First-principles data

At the PW6B95-D3(BJ)//ωB97X-D3(BJ) level, the reactant complex of the gas-phase silylation CuI + SiHCl3 → Cu(SiCl3) + HI (singlet) (remark: not checked against measurements) shows an enthalpy minus the summed enthalpies of the isolated reactants, all at 298 K of -67.4 kJ mol⁻¹.
According to PBE0-D3(BJ)//ωB97X-D3(BJ), the reactant complex of the gas-phase protolysis WHCp2F + HF → WCp2F2 + H2 (singlet state) (remark: not checked against measurements) has an enthalpy minus the summed enthalpies of the isolated reactants, all at 298 K of -60.5 kJ mol⁻¹.
According to PBE0-D3(BJ)//ωB97X-D3(BJ), the prereaction complex for gas-phase formation of Ta(CH$_{3}$O)$_{2}$(OH)$_{3}$ and CH$_{3}$OH from Ta(CH$_{3}$O)$_{3}$(OH)$_{2}$ and H$_{2}$O by protonolysis (singlet state) (remark: not checked against measurements) has an enthalpy minus the summed enthalpies of the isolated reactants, all at 298 K of -39.1 kJ mol⁻¹.
At the r²SCAN-D4//ωB97X-D3(BJ) level, the RC for the gas-phase protolysis WO$_{2}$Cl$_{2}$ + CH$_{3}$CH(CH$_{3}$)OH → WO$_{2}$(CH$_{3}$CH(CH$_{3}$)O)Cl + HCl (singlet state) (remark: not checked against measurements) shows an enthalpy minus the summed enthalpies of the isolated reactants, all at 298 K of -57.9 kJ mol⁻¹.
At the ωB97M-V//ωB97X-D3(BJ) level, the reactant complex of the gas-phase ligand exchange MoO2(acac)2 + Zn(C2H5)2 → MoO2(C2H5)(acac) + Zn(C2H5)(acac) (singlet; acac: acetylacetonate) (remark: not checked against measurements) shows an enthalpy minus the summed enthalpies of the isolated reactants, all at 298 K of -56.7 kJ mol⁻¹.
At the PBE0-D3(BJ)//ωB97X-D3(BJ) level, the reactant complex of the gas-phase protolysis Ni(tmeda)Cl2 + (CH3)2NNH2 → Ni(CH3N(CH3)NH)(tmeda)Cl + HCl (triplet; tmeda: tetramethylethylenediamine) (remark: not checked against measurements) shows an enthalpy minus the summed enthalpies of the isolated reactants, all at 298 K of -71.2 kJ mol⁻¹.
At the r²SCAN-D4//ωB97X-D3(BJ) level, the Ga(C$_{2}$H$_{5}$)$_{2}$F···Zn(C$_{2}$H$_{5}$)F product complex formed by gas-phase ligand exchange between Ga(C$_{2}$H$_{5}$)F$_{2}$ and Zn(C$_{2}$H$_{5}$)$_{2}$ (singlet state) (remark: not checked against measurements) shows an enthalpy minus the summed enthalpies of the isolated reactants, all at 298 K of -171.1 kJ mol⁻¹.
At the PW6B95-D3(BJ)//ωB97X-D3(BJ) level, the reactant complex of the gas-phase abstraction Al(CH3)2Cl + CF3 → Al(CH2)(CH3)Cl + CHF3 (doublet) (remark: not checked against measurements) shows an enthalpy minus the summed enthalpies of the isolated reactants, all at 298 K of -14.2 kJ mol⁻¹.
According to PW6B95-D3(BJ)//ωB97X-D3(BJ), the pre-reaction complex of the gas-phase abstraction Sc(N(CH$_{3}$)$_{2}$)3 + O → Sc(CH$_{3}$NCH$_{2}$)(N(CH$_{3}$)$_{2}$)2 + OH (triplet multiplicity) (remark: not checked against measurements) has an enthalpy minus the summed enthalpies of the isolated reactants, all at 298 K of -246.2 kJ mol⁻¹.
According to ωB97M-V//ωB97X-D3(BJ), the reactant complex of the gas-phase oxidative addition W(CO)5 + HBr → WHBr(CO)5 (singlet) (remark: not checked against measurements) has an enthalpy minus the summed enthalpies of the isolated reactants, all at 298 K of -68.1 kJ mol⁻¹.